Simulation summary

With PBE+D3(BJ), we obtain for β-Si3N4 [P6_3/m, no. 176] (input structure in space group P63/m) (remark: doubtful: it includes the strain energy of another functional's geometry) a ΔE (vs. I-43d phase) of -74.24 meV/atom.